Within LDA, TiPt2PdSi4 (Pm) (-1.5% biaxial strain in the (001) plane) is found to have a N(E) within ~0.2 eV of E_F of 0.581 states/eV per atom, a strain energy per atom of 5.405 meV/atom and an avg. in-plane stress (+ = tension) of -3.991 GPa.
Within rev-vdW-DF2, rutile iridium dioxide ([110] axis strained uniaxially by -1%) is found to have a N(E) within ~0.2 eV of E_F of 0.484 states/eV per atom.
Within PBEsol, MnFePtPd (Cmmm) (under biaxial strain of -2% in the (001) plane) is found to have a N(E) within ~0.2 eV of E_F of 1.015 states/eV per atom, a DOS spin polarization near E_F of -29.52 %, a largest on-site spin moment of 3.391 μ_B, a strain energy per atom of 13.57 meV/atom and an avg. in-plane stress (+ = tension) of -7.662 GPa.
PbCr2SnO6 (P4mm) was studied in rev-vdW-DF2, where its N(E) within ~0.2 eV of E_F equals 0.397 states/eV per atom, its DOS spin polarization near E_F equals 100 % and its largest on-site spin moment equals 2.060 μ_B.
Co2RhAl3 (P4/mmm) was studied in PBEsol, where its N(E) within ~0.2 eV of E_F equals 0.436 states/eV per atom and its largest on-site spin moment equals 0.000 μ_B.
TiTaCAl (R3m) was studied in LDA, where its N(E) within ~0.2 eV of E_F equals 0.325 states/eV per atom and its mean magnitude of the group velocity on the Fermi surface equals 3.582 10⁵ m/s.
Within r2SCAN, Mo2CoNi (Pmmm) is found to have a N(E) within ~0.2 eV of E_F of 0.783 states/eV per atom and a mean magnitude of the group velocity on the Fermi surface of 3.594 10⁵ m/s.
Zr2Se3Te (Cm) was studied in PBE+D3(BJ), where its N(E) within ~0.2 eV of E_F equals 0.149 states/eV per atom.
A nanosheet of PbGeCTe (under an in-plane biaxial strain of -2%) was studied in PBE (remark: doubtful), where its N(E) within ~0.2 eV of E_F equals 0.233 states/eV per atom.
Within PBE+D3(BJ), Hf3S2Se3Te (P3m1) (under biaxial strain of +2.4% in the (0001) plane) is found to have a N(E) within ~0.2 eV of E_F of 0.131 states/eV per atom, a strain energy per atom of 10.01 meV/atom and an avg. in-plane stress (+ = tension) of 2.688 GPa.
Within LAK, WVO4 (Cmmm) (under biaxial strain of +1% in the (010) plane) is found to have a N(E) within ~0.2 eV of E_F of 0.289 states/eV per atom, a DOS spin polarization near E_F of 73.34 % and a largest on-site spin moment of 1.832 μ_B.
A nanosheet of CrAsSe4 (under an in-plane biaxial strain of -1.5%) was studied in LDA, where its N(E) within ~0.2 eV of E_F equals 0.526 states/eV per atom, its DOS spin polarization near E_F equals 43.73 %, its largest on-site spin moment equals 2.007 μ_B, its strain energy per atom equals 5.066 meV/atom and its average in-plane stress (tensile positive) equals -1.558 N/m.
Within PBEsol, sudburyite (palladium antimonide) (external pressure of 4 GPa) is found to have a N(E) within ~0.2 eV of E_F of 0.444 states/eV per atom, a mean magnitude of the group velocity on the Fermi surface of 7.635 10⁵ m/s, a direction-averaged Drude plasma frequency of 6.810 eV, an in-plane Drude plasma frequency of 6.863 eV, a c-axis Drude plasma frequency of 6.704 eV and a product of resistivity and electron mean free path, averaged over directions of 10.19 10⁻¹⁶ Ω m².
gray tin (tin) was studied in MS2, where its N(E) within ~0.2 eV of E_F equals 0.040 states/eV per atom.
In2AsBi (P-4m2) (with the lattice vectors of In2AsSb) was studied in vdW-DF, where its N(E) within ~0.2 eV of E_F equals 0.468 states/eV per atom and its mean magnitude of the group velocity on the Fermi surface equals 8.980 10⁵ m/s.
Within PBEsol, PbSi (I-4m2) is found to have a N(E) within ~0.2 eV of E_F of 0.492 states/eV per atom and a mean magnitude of the group velocity on the Fermi surface of 11.55 10⁵ m/s.
Within RPBE, Zr3C (P6_322) (with the lattice vectors of Zr3O) is found to have a N(E) within ~0.2 eV of E_F of 0.963 states/eV per atom.
MoGePt (I4mm) was studied in LAK (remark: doubtful), where its N(E) within ~0.2 eV of E_F equals 0.191 states/eV per atom.
TaIrCo2 (P4/mmm) was studied in LDA, where its N(E) within ~0.2 eV of E_F equals 0.876 states/eV per atom and its mean magnitude of the group velocity on the Fermi surface equals 2.943 10⁵ m/s.
Within WC, a nanosheet of MgFeClBr3 is found to have a N(E) within ~0.2 eV of E_F of 0.645 states/eV per atom, a DOS spin polarization near E_F of -100 % and a largest on-site spin moment of 3.424 μ_B.
Within LDA, Sb3Se2S (P-3m1) (with the lattice vectors of Bi3Se2S) (remark: doubtful) is found to have a N(E) within ~0.2 eV of E_F of 0.495 states/eV per atom.
hexagonal NiSe (P63/mmc) (+2% biaxial strain in the (0001) plane) was studied in PBE+rVV10L, where its N(E) within ~0.2 eV of E_F equals 0.686 states/eV per atom.
Within revPBE, Au2AlSn (P-6m2) is found to have a N(E) within ~0.2 eV of E_F of 0.300 states/eV per atom and a mean magnitude of the group velocity on the Fermi surface of 10.42 10⁵ m/s.
VSnTe4 (P2/m) was studied in LDA (VWN), where its N(E) within ~0.2 eV of E_F equals 0.645 states/eV per atom and its largest on-site spin moment equals 0.000 μ_B.
Pb2Cd2SeTe3 (Pmmm) was studied in PBEsol (remark: doubtful), where its N(E) within ~0.2 eV of E_F equals 0.214 states/eV per atom.
BaTaTe3 (P63/mmc) (at 3 GPa) was studied in LDA, where its N(E) within ~0.2 eV of E_F equals 0.445 states/eV per atom.
Co4HfZrSi4 (C2/m) was studied in PBE, where its N(E) within ~0.2 eV of E_F equals 0.532 states/eV per atom.
La2ScTiO6 (P4/mmm) (external pressure of 2 GPa) was studied in PBE, where its N(E) within ~0.2 eV of E_F equals 0.417 states/eV per atom and its DOS spin polarization near E_F equals 19.05 %.
Within PBE, WMo3N4 (P-6m2) (+1.5% biaxial strain in the (0001) plane) is found to have a N(E) within ~0.2 eV of E_F of 0.392 states/eV per atom, a strain energy per atom of 9.498 meV/atom and an avg. in-plane stress (+ = tension) of 9.884 GPa.
Be (P63/mmc) (+1.6% biaxial strain in the (0001) plane) was studied in PBEsol, where its N(E) within ~0.2 eV of E_F equals 0.064 states/eV per atom and its avg. in-plane stress (+ = tension) equals 5.237 GPa.
L12 TiPt3 (under biaxial strain of +1.2% in the (001) plane) was studied in r2SCAN, where its N(E) within ~0.2 eV of E_F equals 0.360 states/eV per atom, its mean magnitude of the group velocity on the Fermi surface equals 2.856 10⁵ m/s, its strain energy per atom equals 4.440 meV/atom and its avg. in-plane stress (+ = tension) equals 4.029 GPa.
Within PBE, AuBe (R-3m) is found to have a N(E) within ~0.2 eV of E_F of 0.323 states/eV per atom.